First-principles data

amorphous InGaZnO_x (In/Ga/Zn molar ratio 10/1/1), In atom (bonded to 5 O at 2.09 to 2.18 Å), defect-free, quenched sample 5 by DFT (r2SCAN) (remark: such values missed their lab check, which had only other elements; a learned potential made the glass) -> ¹¹⁵In C_Q 160 MHz, quadrupole asymmetry parameter η 0.37
amorphous In-Zn oxide (In:Zn = 2:1), In atom (bonded to 4 O; 2.49 Å from the defect) at an O vacancy holding one H (charge +1; as H on metal; the missing O was bonded to 3 In and 1 Zn; nearest metals In at 2.1 Å, Zn at 2.4 Å, In at 2.6 Å, In at 2.7 Å and In at 3.0 Å) by HSE06 on r²SCAN geometries (remark: such values missed their lab check, which had only other elements; a learned potential made the glass; includes a lasting rearrangement of the glass) -> ¹¹⁵In C_Q -348 MHz
amorphous InGaZnO_x (In/Ga/Zn molar ratio 3/1/2), In atom (with a share of the trapped electrons; neighbours O at 2.08, 2.12, 2.19, 2.20 and 2.34 Å; nearest metal Ga at 3.07 Å; 2.19 Å from the defect) at an O vacancy with one H 4.4 Å away (charge -1; as H on metal; the missing O was bonded to 3 In; the metals nearest to the vacant site are In at 1.5 Å, In at 2.2 Å, Ga at 2.5 Å, In at 2.7 Å and In at 3.5 Å) by LAK on r²SCAN geometries (remark: such values missed their lab check, which had only other elements; a learned potential made the glass; it may ionize in a larger cell; metals trap two of the electrons, and in HSE06 such forms are almost never as stable as charge +1; includes a lasting rearrangement of the glass) -> ¹¹⁵In C_Q -275 MHz, quadrupole asymmetry parameter η 0.40
In-Ga-O in the amorphous phase (In:Ga at. ratio 3:1), In atom (bonded to 5 O at 2.02 to 2.32 Å), defect-free, quenched sample 6 by HSE06 on r²SCAN geometries (remark: such values missed their lab check, which had only other elements; a learned potential made the glass) -> ¹¹⁵In C_Q 288 MHz
amorphous InGaZnO_x (In/Ga/Zn molar ratio 3/1/1), In atom (bonded to 5 O; to 6 O without the defect; 2.36 Å from the defect) at an O vacancy (charge 0; the missing O was bonded to 2 In and 2 Zn; nearest metals Zn at 1.4 Å, Zn at 1.5 Å, In at 2.4 Å, In at 2.6 Å and Zn at 3.6 Å) by DFT (r2SCAN) (remark: such values missed their lab check, which had only other elements; a learned potential made the glass) -> ¹¹⁵In C_Q -221 MHz, quadrupole asymmetry parameter η 0.86
In-Ga-O in the amorphous phase (In:Ga at. ratio 2:1), In atom (bonded to 6 O at 2.11 to 2.26 Å), defect-free, quenched sample 8 by HSE06 on r²SCAN geometries (remark: such values missed their lab check, which had only other elements; a learned potential made the glass) -> ¹¹⁵In C_Q 120 MHz
amorphous In-Ga-Zn oxide (In:Ga:Zn = 1:4:1), In atom (bonded to 4 O and 1 H; to 5 O without the defect; 1.92 Å from the defect) at interstitial H (charge -1; as H on metal; nearest metals Ga at 1.8 Å, In at 1.9 Å, Ga at 2.8 Å, Ga at 3.0 Å and Zn at 3.2 Å) by DFT (r2SCAN) (remark: such values missed their lab check, which had only other elements; a learned potential made the glass; usually not the lowest form at this charge) -> ¹¹⁵In C_Q 157 MHz, quadrupole asymmetry parameter η 0.43
In-Zn-O in the amorphous phase (In:Zn at. ratio 1:1), In atom (neighbours O at 2.05, 2.11, 2.12, 2.22 and 2.41 Å; nearest metal Zn at 3.01 Å; 2.38 Å from the defect) at interstitial H (charge +1; as a hydroxyl; nearest metals In at 2.4 Å, Zn at 2.4 Å, In at 2.7 Å, Zn at 2.7 Å and In at 2.7 Å) by DFT (r2SCAN) (remark: such values missed their lab check, which had only other elements; a learned potential made the glass) -> ¹¹⁵In C_Q -266 MHz, quadrupole asymmetry parameter η 0.74
amorphous InGaZnO_x (In/Ga/Zn molar ratio 4/1/1), In atom (neighbours O at 2.04, 2.09, 2.15 and 2.16 Å; H at 1.86 Å; nearest metal Ga at 3.15 Å; 1.86 Å from the defect) at interstitial H (charge -1; as H on metal; nearest metals In at 1.9 Å, In at 2.0 Å, In at 2.7 Å, In at 2.9 Å and In at 3.5 Å) by LAK on r²SCAN geometries (remark: such values missed their lab check, which had only other elements; a learned potential made the glass; usually not the lowest form at this charge) -> ¹¹⁵In C_Q 242 MHz, quadrupole asymmetry parameter η 0.10
In-Zn-O in the amorphous phase (In:Zn at. ratio 5:1), In atom (bonded to 6 O at 2.10 to 2.42 Å), defect-free, quenched sample 5 by DFT (r2SCAN) (remark: such values missed their lab check, which had only other elements; a learned potential made the glass; the sign means little, as η is near 1) -> ¹¹⁵In C_Q 175 MHz, quadrupole asymmetry parameter η 0.98
amorphous In-Ga-Zn oxide (In:Ga:Zn = 1:2:1), In atom (bonded to 6 O at 2.10 to 2.41 Å), defect-free, quenched sample 5 by HSE06 on r²SCAN geometries (remark: such values missed their lab check, which had only other elements; a learned potential made the glass) -> ¹¹⁵In C_Q -249 MHz
In-Ga-O in the amorphous phase (In:Ga at. ratio 1:1), In atom (bonded to 5 O at 2.07 to 2.18 Å), defect-free, quenched sample 8 by HSE06 on r²SCAN geometries (remark: such values missed their lab check, which had only other elements; a learned potential made the glass) -> ¹¹⁵In C_Q 143 MHz
amorphous In-Ga-Zn oxide (In:Ga:Zn = 2:3:1), In atom (bonded to 4 O and 1 H; to 5 O without the defect; 2.20 Å from the defect) at an O vacancy holding one H (charge -1; as H on metal; the missing O was bonded to 3 In and 1 Ga; nearest metals Ga at 2.0 Å, In at 2.3 Å, In at 2.3 Å, In at 2.4 Å and Ga at 2.8 Å) by LAK on r²SCAN geometries (remark: such values missed their lab check, which had only other elements; a learned potential made the glass; it may ionize in a larger cell; metals trap two of the electrons, and in HSE06 such forms are almost never as stable as charge +1; includes a lasting rearrangement of the glass) -> ¹¹⁵In C_Q -95 MHz
amorphous In-Ga-Zn oxide (In:Ga:Zn = 1:3:2), In atom (bonded to 6 O at 2.09 to 2.47 Å), defect-free, quenched sample 6 by DFT (r2SCAN) (remark: such values missed their lab check, which had only other elements; a learned potential made the glass) -> ¹¹⁵In C_Q 252 MHz, quadrupole asymmetry parameter η 0.18
amorphous InGaZnO_x (In/Ga/Zn molar ratio 5/1/3), In atom (bonded to 5 O; 3.78 Å from the defect) at an O vacancy with one H 3.7 Å away (charge +1; as H on metal; the missing O was bonded to 3 In and 1 Zn; the metals nearest to the vacant site are Zn at 1.6 Å, In at 2.1 Å, In at 2.6 Å, Zn at 3.0 Å and In at 3.0 Å) by DFT (r2SCAN) (remark: such values missed their lab check, which had only other elements; a learned potential made the glass) -> ¹¹⁵In C_Q -219 MHz, quadrupole asymmetry parameter η 0.36
In-Ga-O in the amorphous phase (In:Ga at. ratio 1:2), In atom (bonded to 5 O at 2.11 to 2.18 Å), defect-free, quenched sample 8 by HSE06 on r²SCAN geometries (remark: such values missed their lab check, which had only other elements; a learned potential made the glass) -> ¹¹⁵In C_Q 274 MHz
amorphous InGaZnO_x (In/Ga/Zn molar ratio 3/2/1), In atom (bonded to 6 O; 2.39 Å from the defect) at interstitial H (charge -1; as a hydroxyl; nearest metals In at 2.4 Å, Zn at 2.4 Å, In at 2.5 Å, Ga at 2.6 Å and In at 3.1 Å) by DFT (r2SCAN) (remark: such values missed their lab check, which had only other elements; a learned potential made the glass; metals trap two of the electrons, and in HSE06 such forms are almost never as stable as charge +1) -> ¹¹⁵In C_Q -219 MHz, quadrupole asymmetry parameter η 0.86
non-crystalline InGaZnO<sub>4</sub> formed by cooling at 270 kelvin per picosecond, In atom (bonded to 6 O; 3.76 Å from the defect) (the higher in coupling of 2 such) at an O vacancy with one H 4.6 Å away (charge +1; as H on metal; the missing O was bonded to 1 In and 3 Zn; the metals nearest to the vacant site are Zn at 1.9 Å, Zn at 2.3 Å, In at 2.6 Å, Zn at 2.9 Å and Ga at 3.2 Å) by DFT (r2SCAN) (remark: such values missed their lab check, which had only other elements; a learned potential made the glass; includes a lasting rearrangement of the glass) -> ¹¹⁵In C_Q -99 MHz, quadrupole asymmetry parameter η 0.29
amorphous In2O3, In atom (bonded to 4 O; to 5 O without the defect; 3.34 Å from the defect) at two interstitial H from a split H2 (charge 0; as one H on metal and a hydroxyl; the metals nearest to either H are In at 1.7 Å, In at 2.7 Å, In at 2.8 Å, In at 2.9 Å and In at 3.2 Å) by HSE06 on r²SCAN geometries (remark: such values missed their lab check, which had only other elements; a learned potential made the glass; includes a lasting rearrangement of the glass) -> ¹¹⁵In C_Q 313 MHz
amorphous InGaZnO_x (In/Ga/Zn molar ratio 1/1/2), In atom (bonded to 5 O; 3.07 Å from the defect) at interstitial H (charge -1; as a hydroxyl; nearest metals Ga at 2.3 Å, Zn at 2.4 Å, In at 3.0 Å, Ga at 3.1 Å and In at 3.1 Å) by HSE06 on r²SCAN geometries (remark: such values missed their lab check, which had only other elements; a learned potential made the glass; it may ionize in a larger cell; metals trap two of the electrons, and in HSE06 such forms are almost never as stable as charge +1) -> ¹¹⁵In C_Q -233 MHz
In-Zn-O in the amorphous phase (In:Zn at. ratio 1:2), In atom (with a share of the trapped electrons; neighbours O at 2.11, 2.21, 2.29 and 2.35 Å; nearest metal Zn at 2.64 Å; 1.54 Å from the defect) at an O vacancy (charge 0; the missing O was bonded to 2 In and 2 Zn; nearest metals In at 1.5 Å, Zn at 1.9 Å, Zn at 2.4 Å, In at 2.5 Å and Zn at 2.9 Å) by HSE06 on r²SCAN geometries (remark: such values missed their lab check, which had only other elements; a learned potential made the glass; includes a lasting rearrangement of the glass) -> ¹¹⁵In C_Q -271 MHz, quadrupole asymmetry parameter η 0.33
amorphous InGaZnO_x (In/Ga/Zn molar ratio 5/1/6), In atom (bonded to 5 O; 3.48 Å from the defect) at interstitial H (charge -1; as H on metal; nearest metals Zn at 1.7 Å, In at 1.9 Å, Zn at 2.2 Å, Zn at 3.3 Å and In at 3.5 Å) by LAK on r²SCAN geometries (remark: such values missed their lab check, which had only other elements; a learned potential made the glass; usually not the lowest form at this charge) -> ¹¹⁵In C_Q 211 MHz
In-Zn-O in the amorphous phase (In:Zn at. ratio 1:3), In atom (bonded to 5 O at 2.06 to 2.25 Å), defect-free, quenched sample 7 by HSE06 on r²SCAN geometries (remark: such values missed their lab check, which had only other elements; a learned potential made the glass; the sign means little, as η is near 1) -> ¹¹⁵In C_Q -111 MHz
amorphous InGaZnO_x (In/Ga/Zn molar ratio 2/1/3), In atom (bonded to 5 O at 2.09 to 2.25 Å), defect-free, quenched sample 4 by DFT (r2SCAN) (remark: such values missed their lab check, which had only other elements; a learned potential made the glass; the sign means little, as η is near 1) -> ¹¹⁵In C_Q 159 MHz, quadrupole asymmetry parameter η 0.93